{"compound": "beta-silicon nitride", "space_group": "P6_3/m", "system": "O-Al pair (O(i)–Al(Si)), most favourable atomic arrangement for each defect charge", "method": "HSE06", "remark": "the supercell may bias an open shell's anisotropy; not checked against measurements", "CTL (0/-1) referenced to the valence band edge, cell volume changed hydrostatically by -1.5% [eV]": 0.700, "CTL (0/-1) referenced to the valence band edge, cell volume changed hydrostatically by +1.5% [eV]": 0.711, "Fermi level above EV at which the stable charge state changes between 0 and -1, with -2% biaxial strain in the (001) plane [eV]": 0.632, "Fermi level above EV at which the stable charge state changes between 0 and -1, with +2% biaxial strain in the (001) plane [eV]": 0.759, "Fermi level above EV at which the stable charge state changes between 0 and -1, for the lowest-energy defect orientation at -1% strain under uniaxial stress along [100] [eV]": 0.674, "Fermi level above EV at which the stable charge state changes between 0 and -1, for the lowest-energy defect orientation at +1% strain under uniaxial stress along [100] [eV]": 0.665}
{"compound": "β-gallium oxide", "system": "vacancy-In pair (V(Ga)–In(Ga)), most favourable atomic arrangement for each defect charge", "method": "HSE06", "remark": "the supercell may bias an open shell's anisotropy; not checked against measurements", "CTL (-1/-2) referenced to the valence band edge, cell volume changed hydrostatically by -1.5% [eV]": 2.081, "CTL (-1/-2) referenced to the valence band edge, cell volume changed hydrostatically by +1.5% [eV]": 1.999, "Fermi level above EV at which the stable charge state changes between -1 and -2, with -2% biaxial strain in the (001) plane [eV]": 1.990, "Fermi level above EV at which the stable charge state changes between -1 and -2, with +2% biaxial strain in the (001) plane [eV]": 1.917, "Fermi level above EV at which the stable charge state changes between -1 and -2, at -1% strain under uniaxial stress along [100] [eV]": 2.096, "Fermi level above EV at which the stable charge state changes between -1 and -2, at +1% strain under uniaxial stress along [100] [eV]": 1.979}
{"compound": "diamond cubic silicon", "space_group": "Fd-3m", "system": "Ni-Al pair (Ni(i)–Al(Si)), most favourable atomic arrangement for each defect charge", "method": "HSE06", "CTL (0/-1) referenced to the valence band edge, cell volume changed hydrostatically by -1.5% [eV]": 0.691, "CTL (0/-1) referenced to the valence band edge, cell volume changed hydrostatically by +1.5% [eV]": 0.736, "(0/-1) transition level above the valence band maximum under -2% biaxial (001) in-plane strain, for the lowest-energy orientation [eV]": 0.624, "(0/-1) transition level above the valence band maximum under +2% biaxial (001) in-plane strain, for the lowest-energy orientation [eV]": 0.600, "Fermi level above EV at which the stable charge state changes between 0 and -1, for the lowest-energy defect orientation at -1% strain under uniaxial stress along [110] [eV]": 0.656, "Fermi level above EV at which the stable charge state changes between 0 and -1, for the lowest-energy defect orientation at +1% strain under uniaxial stress along [110] [eV]": 0.687}
{"compound": "C", "space_group": "Fd-3m", "system": "Al on C's site, in its lowest form at each charge", "method": "HSE06", "CTL (+1/0) referenced to the valence band edge, cell volume changed hydrostatically by -1.5% [eV]": 0.047, "CTL (+1/0) referenced to the valence band edge, cell volume changed hydrostatically by +1.5% [eV]": 0.047, "Fermi level above EV at which the stable charge state changes between +1 and 0, for the lowest-energy defect orientation at +1% strain under uniaxial stress along [110] [eV]": 0.007}
{"compound": "wurtzite AlN", "space_group": "P63mc", "system": "Zr on Al's site, in its lowest form at each charge", "method": "HSE06", "remark": "not checked against measurements", "CTL (+1/0) referenced to the valence band edge, cell volume changed hydrostatically by -1.5% [eV]": 4.601, "CTL (+1/0) referenced to the valence band edge, cell volume changed hydrostatically by +1.5% [eV]": 4.557, "Fermi level above EV at which the stable charge state changes between +1 and 0, with -2% biaxial strain in the (001) plane [eV]": 4.861, "Fermi level above EV at which the stable charge state changes between +1 and 0, with +2% biaxial strain in the (001) plane [eV]": 4.315, "Fermi level above EV at which the stable charge state changes between +1 and 0, for the lowest-energy defect orientation at -1% strain under uniaxial stress along [100] [eV]": 4.613, "Fermi level above EV at which the stable charge state changes between +1 and 0, for the lowest-energy defect orientation at +1% strain under uniaxial stress along [100] [eV]": 4.507}
{"compound": "rhombohedral lanthanum aluminate", "system": "O-site vacancy (V(O)), most favourable atomic arrangement for each defect charge", "method": "HSE06", "remark": "rough, as the host's stress is far from linear; the supercell may bias an open shell's anisotropy; not checked against measurements", "CTL (+2/+1) referenced to the valence band edge, cell volume changed hydrostatically by -1.5% [eV]": 3.503, "CTL (+2/+1) referenced to the valence band edge, cell volume changed hydrostatically by +1.5% [eV]": 3.538, "Fermi level above EV at which the stable charge state changes between +2 and +1, with +2% biaxial strain in the (001) plane [eV]": 3.463, "Fermi level above EV at which the stable charge state changes between +2 and +1, for the lowest-energy defect orientation at -1% strain under uniaxial stress along [100] [eV]": 3.438, "Fermi level above EV at which the stable charge state changes between +2 and +1, for the lowest-energy defect orientation at +1% strain under uniaxial stress along [100] [eV]": 3.481}
{"compound": "HZO", "space_group": "Pc", "system": "H-Ti pair (H(i)–Ti(Hf)), chemically ordered alloy, most stable configuration at every charge state", "method": "HSE06", "remark": "the supercell may bias an open shell's anisotropy; not checked against measurements", "CTL (+1/0) referenced to the valence band edge, cell volume changed hydrostatically by -1.5% [eV]": 3.426, "CTL (+1/0) referenced to the valence band edge, cell volume changed hydrostatically by +1.5% [eV]": 3.310, "Fermi level above EV at which the stable charge state changes between +1 and 0, with -2% biaxial strain in the (001) plane [eV]": 3.455, "Fermi level above EV at which the stable charge state changes between +1 and 0, with +2% biaxial strain in the (001) plane [eV]": 3.352, "Fermi level above EV at which the stable charge state changes between +1 and 0, at -1% strain under uniaxial stress along [100] [eV]": 3.348, "Fermi level above EV at which the stable charge state changes between +1 and 0, at +1% strain under uniaxial stress along [100] [eV]": 3.380}
{"compound": "4H-silicon carbide", "system": "carbon divacancy (V(C)–V(C)), most favourable atomic arrangement for each defect charge", "method": "HSE06", "remark": "its two charges lie on unlike sites or axes; not checked against measurements", "CTL (+1/0) referenced to the valence band edge, cell volume changed hydrostatically by -1.5% [eV]": 1.752, "CTL (+1/0) referenced to the valence band edge, cell volume changed hydrostatically by +1.5% [eV]": 1.728, "Fermi level above EV at which the stable charge state changes between +1 and 0, with -2% biaxial strain in the (001) plane [eV]": 2.035, "Fermi level above EV at which the stable charge state changes between +1 and 0, with +2% biaxial strain in the (001) plane [eV]": 1.278, "Fermi level above EV at which the stable charge state changes between +1 and 0, for the lowest-energy defect orientation at -1% strain under uniaxial stress along [100] [eV]": 1.668, "Fermi level above EV at which the stable charge state changes between +1 and 0, for the lowest-energy defect orientation at +1% strain under uniaxial stress along [100] [eV]": 1.625}
{"compound": "hexagonal La2O3", "space_group": "P-3m1", "system": "vacancy of O, in its lowest form at each charge", "method": "HSE06", "remark": "the supercell may bias an open shell's anisotropy; its two charges lie on unlike sites or axes; not checked against measurements", "CTL (+2/+1) referenced to the valence band edge, cell volume changed hydrostatically by -1.5% [eV]": 3.684, "CTL (+2/+1) referenced to the valence band edge, cell volume changed hydrostatically by +1.5% [eV]": 3.671, "Fermi level above EV at which the stable charge state changes between +2 and +1, with -2% biaxial strain in the (001) plane [eV]": 3.785, "Fermi level above EV at which the stable charge state changes between +2 and +1, with +2% biaxial strain in the (001) plane [eV]": 3.543, "Fermi level above EV at which the stable charge state changes between +2 and +1, at -1% strain under uniaxial stress along [100] [eV]": 3.656, "Fermi level above EV at which the stable charge state changes between +2 and +1, at +1% strain under uniaxial stress along [100] [eV]": 3.656}
{"compound": "wurtzite gallium nitride", "space_group": "P6_3mc", "system": "Cu-on-Ga substitution (Cu(Ga)), most favourable atomic arrangement for each defect charge", "method": "HSE06", "remark": "a doubtful electronic state; not checked against measurements", "CTL (+1/0) referenced to the valence band edge, cell volume changed hydrostatically by -1.5% [eV]": 0.350, "CTL (+1/0) referenced to the valence band edge, cell volume changed hydrostatically by +1.5% [eV]": 0.365, "Fermi level above EV at which the stable charge state changes between +1 and 0, with -2% biaxial strain in the (001) plane [eV]": 0.153, "Fermi level above EV at which the stable charge state changes between +1 and 0, with +2% biaxial strain in the (001) plane [eV]": 0.240, "Fermi level above EV at which the stable charge state changes between +1 and 0, for the lowest-energy defect orientation at -1% strain under uniaxial stress along [100] [eV]": 0.283, "Fermi level above EV at which the stable charge state changes between +1 and 0, for the lowest-energy defect orientation at +1% strain under uniaxial stress along [100] [eV]": 0.287}
{"compound": "ferroelectric orthorhombic hafnium oxide", "system": "vacancy-Mg pair (V(O)–Mg(Hf)), most favourable atomic arrangement for each defect charge", "method": "HSE06", "remark": "the supercell may bias an open shell's anisotropy; its two charges lie on unlike sites or axes; not checked against measurements", "CTL (-1/-2) referenced to the valence band edge, cell volume changed hydrostatically by -1.5% [eV]": 4.611, "CTL (-1/-2) referenced to the valence band edge, cell volume changed hydrostatically by +1.5% [eV]": 4.662, "Fermi level above EV at which the stable charge state changes between -1 and -2, with -2% biaxial strain in the (001) plane [eV]": 4.661, "Fermi level above EV at which the stable charge state changes between -1 and -2, with +2% biaxial strain in the (001) plane [eV]": 4.626, "Fermi level above EV at which the stable charge state changes between -1 and -2, at -1% strain under uniaxial stress along [100] [eV]": 4.630, "Fermi level above EV at which the stable charge state changes between -1 and -2, at +1% strain under uniaxial stress along [100] [eV]": 4.636}
{"compound": "HfSiO4", "space_group": "I41/amd", "system": "F on O's site next to a vacancy of Hf, in its lowest form at each charge", "method": "HSE06", "remark": "not checked against measurements", "CTL (-1/-3) referenced to the valence band edge, cell volume changed hydrostatically by -1.5% [eV]": 1.986, "CTL (-1/-3) referenced to the valence band edge, cell volume changed hydrostatically by +1.5% [eV]": 1.879, "Fermi level above EV at which the stable charge state changes between -1 and -3, with -2% biaxial strain in the (001) plane [eV]": 2.028, "Fermi level above EV at which the stable charge state changes between -1 and -3, with +2% biaxial strain in the (001) plane [eV]": 1.862, "Fermi level above EV at which the stable charge state changes between -1 and -3, for the lowest-energy defect orientation at -1% strain under uniaxial stress along [100] [eV]": 1.977, "Fermi level above EV at which the stable charge state changes between -1 and -3, for the lowest-energy defect orientation at +1% strain under uniaxial stress along [100] [eV]": 1.936}
{"compound": "α-quartz silica", "space_group": "P3_221", "system": "F-F pair (F(O)–F(O)), most favourable atomic arrangement for each defect charge", "method": "HSE06", "remark": "the pair may not be bound; its two charges lie on unlike sites or axes; not checked against measurements", "CTL (+2/0) referenced to the valence band edge, cell volume changed hydrostatically by -1.5% [eV]": 3.377, "CTL (+2/0) referenced to the valence band edge, cell volume changed hydrostatically by +1.5% [eV]": 3.301, "Fermi level above EV at which the stable charge state changes between +2 and 0, with -2% biaxial strain in the (001) plane [eV]": 3.425, "Fermi level above EV at which the stable charge state changes between +2 and 0, for the lowest-energy defect orientation at -1% strain under uniaxial stress along [100] [eV]": 3.368, "Fermi level above EV at which the stable charge state changes between +2 and 0, for the lowest-energy defect orientation at +1% strain under uniaxial stress along [100] [eV]": 3.300}
{"compound": "monoclinic ZrO2", "space_group": "P21/c", "system": "As on Zr's site, in its lowest form at each charge", "method": "HSE06", "remark": "not checked against measurements", "CTL (+1/-1) referenced to the valence band edge, cell volume changed hydrostatically by -1.5% [eV]": 2.483, "CTL (+1/-1) referenced to the valence band edge, cell volume changed hydrostatically by +1.5% [eV]": 2.308, "Fermi level above EV at which the stable charge state changes between +1 and -1, with -2% biaxial strain in the (001) plane [eV]": 2.791, "Fermi level above EV at which the stable charge state changes between +1 and -1, with +2% biaxial strain in the (001) plane [eV]": 2.113, "Fermi level above EV at which the stable charge state changes between +1 and -1, at -1% strain under uniaxial stress along [100] [eV]": 2.458, "Fermi level above EV at which the stable charge state changes between +1 and -1, at +1% strain under uniaxial stress along [100] [eV]": 2.307}
{"compound": "zinc-blende SiGe", "space_group": "F-43m", "system": "interstitial B atom (B(i)), chemically ordered alloy, most stable configuration at every charge state", "method": "HSE06", "remark": "not checked against measurements", "CTL (+1/-1) referenced to the valence band edge, cell volume changed hydrostatically by -1.5% [eV]": 0.662, "CTL (+1/-1) referenced to the valence band edge, cell volume changed hydrostatically by +1.5% [eV]": 0.643, "(+1/-1) transition level above the valence band maximum under -2% biaxial (001) in-plane strain, for the lowest-energy orientation [eV]": 0.524, "(+1/-1) transition level above the valence band maximum under +2% biaxial (001) in-plane strain, for the lowest-energy orientation [eV]": 0.395, "Fermi level above EV at which the stable charge state changes between +1 and -1, for the lowest-energy defect orientation at -1% strain under uniaxial stress along [110] [eV]": 0.551, "Fermi level above EV at which the stable charge state changes between +1 and -1, for the lowest-energy defect orientation at +1% strain under uniaxial stress along [110] [eV]": 0.542}
{"compound": "anatase (titanium dioxide)", "system": "Ge-on-Ti substitution (Ge(Ti)), most favourable atomic arrangement for each defect charge", "method": "HSE06", "remark": "the supercell may bias an open shell's anisotropy; not checked against measurements", "CTL (+1/0) referenced to the valence band edge, cell volume changed hydrostatically by -1.5% [eV]": 0.577, "Fermi level above EV at which the stable charge state changes between +1 and 0, with -2% biaxial strain in the (001) plane [eV]": 0.632, "Fermi level above EV at which the stable charge state changes between +1 and 0, for the lowest-energy defect orientation at -1% strain under uniaxial stress along [100] [eV]": 0.635}